DFT results

- Mn2CoIn (F-43m, cubic): PBEsol+DMFT largest long-lived d-shell local moment in the paramagnetic state 3.274 Bohr magnetons, maximum short-time (τ = 0) d-shell moment 3.494 Bohr magnetons
- Pb4Sn3S4Se3 (Cm, monoclinic), neutral Se monovacancy (site 2 of 3), supercell size: 42 atoms: HSE (remark: doubtful: the cells may differ in a second way, such as a distortion that only some of them made, so their differences needn't come from the stated change) theoretical largest eigenvalue gap in the neighborhood of the Fermi level 0.526 eV, theoretical E_LUMO − E_HOMO 0.526 eV
- Ir2In3 (P-3m1), (0001) surface, 16.5 Å film: HISS theoretical band gap 0.00 eV
- TaTe2 (tantalum ditelluride) (P-6m2, hexagonal), sheet, N = 2 layers: HSE06+D3(BJ) D(E) averaged from about 0.2 eV below to about 0.2 eV above E_F 0.724 states/eV per atom